thermally activated ALD of rhodium on Rh(111) with [Rh(η5-EtC5H4)(CO)2] in the first half-cycle and N2O in the second, doses: 10 Pa for 2 s then 100 Pa for 10 s, with 5 s purges / a mean-field microkinetic model on RPBE//rev-vdW-DF2 (worse than guessing on published processes) (remark: this model missed its lab check; the model has no sink for the precursor's carbon, so any that stays limits growth; unlimited, CVD-like growth from an endless supply of gas, with solid C favoured) / net Rh GPC at 200 °C: 18 atoms/nm² / net Rh GPC at 300 °C: 1400 atoms/nm² / net Rh GPC at 400 °C: 900 atoms/nm²